ScP3O9 (space group Cc) | r2SCAN | stiffness matrix element C11: 116 GPa | stiffness matrix element C12: 25.6 GPa | stiffness matrix element C13: 14.6 GPa | stiffness matrix element C22: 99.9 GPa | stiffness matrix element C23: 31.9 GPa | stiffness matrix element C33: 85.0 GPa
AuAgP3 (space group C2/m) | r2SCAN | stiffness matrix element C46: 3.6 GPa
TiTeSe (space group P2/m) | r2SCAN+rVV10 | stiffness matrix element C11: 94.2 GPa | stiffness matrix element C12: 26.0 GPa | stiffness matrix element C13: 11.9 GPa | stiffness matrix element C22: 91.0 GPa | stiffness matrix element C23: 16.2 GPa | stiffness matrix element C33: 32.7 GPa
ZnNiLa3 (space group C2/m) | r2SCAN | stiffness matrix element C46: 0.5 GPa
Pd6NbCa (space group P4/mmm) | r2SCAN | stiffness matrix element C11: 224 GPa | stiffness matrix element C12: 116 GPa | stiffness matrix element C13: 108 GPa | stiffness matrix element C33: 211 GPa | stiffness matrix element C44: 77.4 GPa | stiffness matrix element C66: 92.7 GPa
Cu3Cs4F10 (space group C2) | r2SCAN | stiffness matrix element C46: 1.5 GPa
ZnSnS2O8 (space group R-3) | r2SCAN | stiffness matrix element C11: 133 GPa | stiffness matrix element C12: 57.2 GPa | stiffness matrix element C13: 47.9 GPa | stiffness matrix element C33: 85.1 GPa | stiffness matrix element C44: 32.9 GPa | stiffness matrix element C14: 4.2 GPa
Y6Ge2SiTe3 (space group C2/m) | r2SCAN+rVV10 | stiffness matrix element C11: 148 GPa | stiffness matrix element C12: 21.9 GPa | stiffness matrix element C13: 27.8 GPa | stiffness matrix element C22: 121 GPa | stiffness matrix element C23: 55.3 GPa | stiffness matrix element C33: 115 GPa
C26H46Si2 (space group P-1) | r2SCAN+rVV10 | stiffness matrix element C45: -0.7 GPa | stiffness matrix element C46: -0.2 GPa | stiffness matrix element C56: -1.3 GPa
SrSi7P10 (space group P1) | r2SCAN | stiffness matrix element C24: -5.7 GPa | stiffness matrix element C25: 4.8 GPa | stiffness matrix element C26: 13.5 GPa | stiffness matrix element C34: 4.0 GPa | stiffness matrix element C35: 11.6 GPa | stiffness matrix element C36: -10.4 GPa
Eu3RuO7 (space group Cmcm) | r2SCAN | stiffness matrix element C11: 280 GPa | stiffness matrix element C12: 105 GPa | stiffness matrix element C13: 115 GPa | stiffness matrix element C22: 183 GPa | stiffness matrix element C23: 53.0 GPa | stiffness matrix element C33: 265 GPa
FeCrV4 (space group C2/m) | r2SCAN | stiffness matrix element C11: 282 GPa | stiffness matrix element C12: 59.2 GPa | stiffness matrix element C13: 76.3 GPa | stiffness matrix element C22: 281 GPa | stiffness matrix element C23: 56.7 GPa | stiffness matrix element C33: 291 GPa
GaNd3O6 (space group Cmc2_1) | r2SCAN | stiffness matrix element C44: 53.6 GPa | stiffness matrix element C55: 45.4 GPa | stiffness matrix element C66: 43.9 GPa
ordered ZnTe0.5Se0.5 (space group I-42d) | r2SCAN+rVV10 | stiffness matrix element C11: 82.2 GPa | stiffness matrix element C12: 47.8 GPa | stiffness matrix element C13: 48.1 GPa | stiffness matrix element C33: 82.3 GPa | stiffness matrix element C44: 37.8 GPa | stiffness matrix element C66: 37.1 GPa
Au2SrS4 (space group I4_1/a) | r2SCAN | stiffness matrix element C11: 71.7 GPa | stiffness matrix element C12: 36.8 GPa | stiffness matrix element C13: 47.8 GPa | stiffness matrix element C33: 162 GPa | stiffness matrix element C44: 23.7 GPa | stiffness matrix element C66: 19.1 GPa
Ba3Pd4In4 (space group Immm) | r2SCAN | stiffness matrix element C11: 81.3 GPa | stiffness matrix element C12: 63.5 GPa | stiffness matrix element C13: 38.7 GPa | stiffness matrix element C22: 75.6 GPa | stiffness matrix element C23: 29.3 GPa | stiffness matrix element C33: 106 GPa
Al2Pt9Mo (space group P4/mmm) | r2SCAN | stiffness matrix element C11: 356 GPa | stiffness matrix element C12: 203 GPa | stiffness matrix element C13: 205 GPa | stiffness matrix element C33: 350 GPa | stiffness matrix element C44: 115 GPa | stiffness matrix element C66: 120 GPa
ZnSr2AsP (space group Cmc2_1) | r2SCAN+rVV10 | stiffness matrix element C44: 25.0 GPa | stiffness matrix element C55: 41.6 GPa | stiffness matrix element C66: 40.8 GPa
VMnF5 (space group C2/c) | r2SCAN+U | stiffness matrix element C44: 19.4 GPa | stiffness matrix element C55: 62.3 GPa | stiffness matrix element C66: 14.5 GPa | stiffness matrix element C15: 59.0 GPa | stiffness matrix element C25: -21.7 GPa | stiffness matrix element C35: -18.3 GPa
P3-VNaS2 | r2SCAN | stiffness matrix element C11: 119 GPa | stiffness matrix element C12: 36.5 GPa | stiffness matrix element C13: 29.9 GPa | stiffness matrix element C33: 120 GPa | stiffness matrix element C44: 22.8 GPa | stiffness matrix element C14: -3.2 GPa
CrInF3 (space group C2/m) | r2SCAN+U+rVV10 | stiffness matrix element C46: 7.7 GPa
C6H8O4Zn (space group P2/c) | r2SCAN+rVV10 | stiffness matrix element C46: -8.3 GPa
C10H3Br2Cl2IN2 (space group P1) | r2SCAN+rVV10 | stiffness matrix element C45: 0.4 GPa | stiffness matrix element C46: 0.8 GPa | stiffness matrix element C56: 0.4 GPa
Na2(HPO3F)2·5H2O (space group C2/c) | r2SCAN+rVV10 | stiffness matrix element C44: 7.8 GPa | stiffness matrix element C55: 10.2 GPa | stiffness matrix element C66: 16.2 GPa | stiffness matrix element C15: -2.5 GPa | stiffness matrix element C25: -2.7 GPa | stiffness matrix element C35: -1.5 GPa
RhZrSc4 (space group C2/m) | r2SCAN | stiffness matrix element C46: -5.9 GPa
CuNiCaGe2 (space group I-4m2) | r2SCAN | stiffness matrix element C11: 169 GPa | stiffness matrix element C12: 39.7 GPa | stiffness matrix element C13: 69.9 GPa | stiffness matrix element C33: 150 GPa | stiffness matrix element C44: 43.9 GPa | stiffness matrix element C66: 32.0 GPa
C3H6Br2Cu2N6 (space group P21/m) | r2SCAN+rVV10 (remark: elastically unstable) | stiffness matrix element C46: -3.0 GPa
Sc3NiAl2C (space group Fd-3m) | r2SCAN | stiffness matrix element C11: 246 GPa | stiffness matrix element C12: 59.5 GPa | stiffness matrix element C44: 84.0 GPa
SnPd6Sc (space group P4/mmm) | r2SCAN | stiffness matrix element C11: 267 GPa | stiffness matrix element C12: 92.6 GPa | stiffness matrix element C13: 134 GPa | stiffness matrix element C33: 224 GPa | stiffness matrix element C44: 82.9 GPa | stiffness matrix element C66: 37.5 GPa
RuBr3 (space group P6_3/mcm) | r2SCAN+rVV10 | stiffness matrix element C11: 29.6 GPa | stiffness matrix element C12: 9.2 GPa | stiffness matrix element C13: 9.2 GPa | stiffness matrix element C33: 90.1 GPa | stiffness matrix element C44: 6.0 GPa
Ir3S8 (space group R-3) | r2SCAN | stiffness matrix element C15: 0.2 GPa
Tutton salt Tl2Mn(SO4)2·6H2O | r2SCAN+U+rVV10 | stiffness matrix element C46: 0.9 GPa